DFT results

Within PBEsol+D3(BJ), B3 aluminum phosphide is found to have a static permittivity of 10.4. Experimentally, AlP (F-43m) has a static permittivity of 9.8 (300 K).
Within PBEsol, a (0 0 1) slab of LaAu [Pnma, #62] (slab thickness = 5.9 Å) is found to have a computed band gap of 0.00 eV.
A (11-20) slab of PtPd$_{5}$ [P-6m2, #187] (slab thickness = 8.2 Å) was studied in HSE06, where its computed band gap equals 0.00 eV.
Within LDA, a Ga$_{Co}$ center in D019 WCo$_{3}$ (doped with 5.56% gallium) is found to have a density of states within about 0.4 eV of the Fermi level of 0.843 states/eV per atom, a net spin moment of the cell of 0.006 μB and a largest spin moment on one atom of 0.001 μB.
A (1 0 0) slab of TaCu [P4/nmm, #129] (slab thickness = 11.1 Å) was studied in r2SCAN, where its density of states within about 0.2 eV of the Fermi level equals 0.713 states/eV per atom.
Within HSE06, Cd4SnGe3As8 [C2] is found to have a computed band gap of 0.36 eV.
A (1 0 0) slab of Mg$_{3}$ZnIn [C2/m, #12] (slab thickness = 10.0 Å) was studied in r2SCAN, where its surface energy equals 0.63 J/m2.
A (11-20) slab of In$_{2}$Al$_{3}$P$_{5}$ [R3m, #160] (slab thickness = 4.0 Å) was studied in optB88-vdW (remark: doubtful: it includes the strain energy of another functional's geometry), where its surface energy equals 0.74 J/m2.